First-principles data

Calculations on S on O's site next to Sc on Hf's site in monoclinic HfO2 (P21/c) (charge 0, spin 1/2, on the O site with 3 Hf at a mean 2.08 Å, about C1 symmetry, nucleus: Hf with 6 O at 2.07 to 2.19 Å and 1 S at 2.44 Å, 2.44 Å from the atom with the most spin) with DD-PBE0 on HSE06 geometries (remark: this charge is never the stable one; the isotropic part lacks core polarization) yield an isotropic ¹⁷⁷Hf hyperfine coupling a of -14.3 MHz and an axial ¹⁷⁷Hf hyperfine coupling b (A∥ = a + 2b) of -0.66 MHz.